With PBEsol (partly with r2SCAN force constants) + T-matrix and Boltzmann transport, we obtain for Y on the C site (Y_C) in 4H-silicon carbide (4H polytype, quasi-cubic (k) C site, charge +3, Y relaxed off the site, like an interstitial beside a vacancy, no free-carrier scattering, 1e20 defects/cm³, 300 K, relaxation-time approximation) (remark: the same calculation in r2SCAN missed its lab check on dopants that give free carriers; the defect's scattering is probably a little low; from a small supercell, whose images affect the defect strongly; sensitive to a small gap between the defect's levels) a phonon frequency (below which 50% of the heat is carried) of 2.0 THz and a phonon mean free path (below which 50% of the heat is carried) of 2000 nm.